- NbTaS₅ (#107): PBEsol mass density 3.066 g/cm3, average distance from each atom to its closest neighbor 2.311 Å, lattice constant a 6.435 Å, unit-cell edge length c 11.36 Å, mean S-site bond distance (CN = 2) 2.330 Å
- SnY₂CaS₆ (#187): PBE mass density 3.367 g/cm3, average distance from each atom to its closest neighbor 2.603 Å, lattice constant a 4.518 Å, unit-cell edge length c 14.75 Å, mean Ca-site bond distance (CN = 5) 2.662 Å
- TaHf₅N₆ (#10): PBEsol mass density 14.35 g/cm3, average distance from each atom to its closest neighbor 2.226 Å, lattice constant a 5.479 Å, lattice parameter b 3.158 Å, unit-cell edge length c 7.742 Å, lattice parameter β (conventional cell) 90.01 °
- ordered Mg₀.₇₅Zn₀.₂₅S (#221), under biaxial strain of -1.5% in the (001) plane: PBEsol mass density 3.330 g/cm3, average distance from each atom to its closest neighbor 2.531 Å, shortest bond length from Mg to its first coordination sphere 2.531 Å, maximum first-shell bond length around magnesium 2.593 Å, (001) out-of-plane strain 0.912 %
- ZrSi₂C₂Sn (#156): PBEsol mass density 5.162 g/cm3, average distance from each atom to its closest neighbor 2.043 Å, lattice constant a 3.215 Å, unit-cell edge length c 10.43 Å, mean Zr-site bond distance (CN = 3) 2.775 Å
- Zn₃Pt₄Si₃ (#10): PBE mass density 11.00 g/cm3, average distance from each atom to its closest neighbor 2.468 Å, lattice constant a 5.294 Å, lattice parameter b 4.071 Å, unit-cell edge length c 7.428 Å, lattice parameter β (conventional cell) 90.16 °
- WLa₂O₆ (#121): PBEsol mass density 6.306 g/cm3, average distance from each atom to its closest neighbor 2.064 Å, lattice constant a 4.255 Å, unit-cell edge length c 16.22 Å, mean W-site bond distance (CN = 4) 1.788 Å
- Ga₂CoO₄ (#227): r2SCAN (remark: not the ground state) mass density 6.011 g/cm3, average distance from each atom to its closest neighbor 1.980 Å, lattice constant a 8.339 Å, mean Ga-site bond distance (CN = 6) 1.992 Å; vs experiment: a = 8.326 Å (spinel, single crystal)